First-principles data

| Crystal | System | Method | Remark | Result |
|---|---|---|---|---|
| (-111) facet of monoclinic HfO2 hydroxylated to 2.3 terminal and 2.3 bridging OH sites per nm² | band of the O-H stretch of hydrogen-bonded OH bonded to two Hf (the lower in wavenumber of 2 such; one mode per cell) at the reacting site after the step O-H* + Si(nPr)Cl3 → O-Si(nPr)Cl2* + HCl, cell covering 1.3 square nanometres | PBEsol | such values missed their lab check in r2SCAN+rVV10; the product may have lower forms | ν̃_harm 2801 cm-1 |
| hydroxylated α-cristobalite SiO2(101) (single silanols, 4.9 OH/nm²) | C atom (in C7H9Mn; bonded to H, 2 C and Mn; one of 4 alike) of the adsorbed product of the step O-H* + Mn(EtCp)2 → O-Mn(EtCp)* + EtCpH, coverage 0.61 × 10¹⁴ cm⁻² | PBEsol ΔSCF on r2SCAN+rVV10 geometries | not checked against measurements; the free molecule's spin state is unsure; the product may have lower forms | C 1s CLS relative to C coordinated to 4 H in an isolated CH4 molecule -1.31 eV |